Computed values

According to rev-vdW-DF2, the reaction HCOOH* → HCO* + OH* on Ru(0001) precovered with 0.6 cymene per nm² (1.59 nm² cell, cymene: p-cymene) (remark: this method missed its lab check on clean surfaces' barriers) has an E$_{a}$ from the adsorbed reactant of 0.27 eV.
According to optB88-vdW//rev-vdW-DF2, conversion of the ring species cyclo[CCHCH(O)CHCH]* to cyclo[CCCHCH(O)CH]* with release of H* onto Rh(100) (remark: the same calculation in rev-vdW-DF2 missed its lab check) has an E$_{a}$ from the adsorbed reactant of 0.64 eV.
According to optB88-vdW//rev-vdW-DF2, the reaction SiI$_{2}$OCH(CH$_{2}$N(CH$_{3}$)$_{2}$)(CH$_{3}$)* → dmap* + SiI$_{2}$* on Ni/Si-terminated NiSi(010) (axes b < a < c) (dmap: 1-dimethylamino-2-propoxide) (remark: the same calculation in rev-vdW-DF2 missed its lab check; the surface itself rearranges) has an E$_{a}$ from the adsorbed reactant of 0.39 eV.
At the optB88-vdW//rev-vdW-DF2 level, the reaction BH2Cl* → BHCl* + H* on Mo(111) (remark: the same calculation in rev-vdW-DF2 missed its lab check; the barrier may be far too high, as the path may not begin at the reactant's lowest pose; a reactant or product has no intact minimum) shows an E$_{a}$ from the adsorbed reactant of 0.56 eV.
At the RPBE//rev-vdW-DF2 level, the reaction N2H4* → 2 NH2* on Ir(211) precovered with 1.6 (MeCp) per nm² (A = 1.82 nm²) shows an E$_{a}$ from the adsorbed reactant of 0.10 eV and a reverse barrier referenced to the products adsorbed separately of 2.64 eV.